Simulation summary

zinc-blende Si0.5Ge0.5 (#216), B-O pair (B_Ge–O_i), an ordered alloy, charge -1, Cs symmetry by DFT-r2SCAN => bond length B-O (at the defect, 64-site cell, one k-point) 1.404 Å, net spin moment 0 μB